{"compound": "ZrVPd₂Si₄", "space_group": "No. 47", "method": "WC", "heat of formation [eV atom⁻¹]": -0.5}
{"compound": "bismuth tantalate (BiTaO₄)", "space_group": "No. 13", "method": "r2SCAN+rVV10", "remark": "doubtful: it includes the strain energy of another functional's geometry", "heat of formation [eV atom⁻¹]": -2.5}